Simulation summary

According to GGA-PBEsol, Na<sub>2</sub>TaNbO<sub>6</sub> (sodium tantalum niobium oxide) (R-3, no. 148) (remark: doubtful) has a hole conductivity effective mass (directional harmonic mean) of 3.761 mₑ.

According to LDA, gamma-MgH2 (Pbcn) (started as Pca21) has a computed E<sub>g</sub> of 3.28 eV.

According to GGA-PBE, a freestanding sheet of SnPtTe<sub>4</sub> (tin platinum telluride) has an EA of 4.83 eV.

At the r²SCAN level, orthorhombic LaTiO3 (Pnma) (remark: doubtful: a missing or small moment may come from starting with too little spin, or none) shows a DOS near E<sub>F</sub> (about ±0.4 eV) of 0.456 states/eV per atom.

According to MACE-MPA-0 (machine-learned potential), Ba<sub>3</sub>Ti<sub>2</sub>SnO<sub>9</sub> (barium titanium tin oxide) (P4/mmm, no. 123) has a softest optical mode frequency at q = 0 (negative if unstable) of -259.5 cm-1.

According to r2SCAN+D3(BJ), GaBN<sub>2</sub> (Pmm2, no. 25) has a crystallographic density D<sub>x</sub> of 3.810 g/cm3, a mean nearest-neighbour distance of 1.555 Å, a lattice parameter a of 2.776 Å, a b-axis lattice constant of 6.761 Å, a c of 10.08 Å and an average distance from the Ga site to its 3 nearest neighbors of 1.794 Å.

According to SevenNet-0 (machine-learned potential), CuAu-ordered Ga2PAs (P-4m2) has a volume of 22.1 Å³/atom.

At the PET-OMat-S (machine-learned potential) level, AuCuNiSn intermetallic (Pmm2, no. 25) (remark: without LO-TO splitting) shows a highest phonon wavenumber at q = 0 (without LO–TO splitting) of 205 cm-1.

At the MACE-MPA-0 (machine-learned potential) level, LaLuAl2O6 (R32) (+1.2% biaxial strain in the (0001) plane) shows an elastic strain energy of 4.325 meV atom⁻¹ and an average in-plane stress (σ<sub>xx</sub> + σ<sub>yy</sub>)/2 (tensile > 0) of 5.334 GPa.

According to GGA-PBEsol, InAsNi<sub>2</sub>O<sub>6</sub> (R3, no. 146) has a crystallographic density D<sub>x</sub> of 6.552 g/cm3, a mean nearest-neighbour distance of 1.926 Å, a lattice parameter a of 5.078 Å, a c of 13.72 Å and an average distance from the As site to its 6 nearest neighbors of 1.883 Å.

At the GGA-PBE level, MnCo<sub>2</sub>NiB<sub>2</sub> (manganese cobalt nickel boride) (Cm, no. 8) shows a DOS near E<sub>F</sub> (about ±0.2 eV) of 0.997 states/eV per atom, a near-E<sub>F</sub> spin polarization of -24.62 % and a highest spin magnetic moment among all atomic sites of 1.852 μB.

According to rev-vdW-DF2, ZrAlGeN (P-6m2, no. 187) (under 1.5 GPa pressure) has a DOS near E<sub>F</sub> (about ±0.2 eV) of 0.305 states/eV per atom.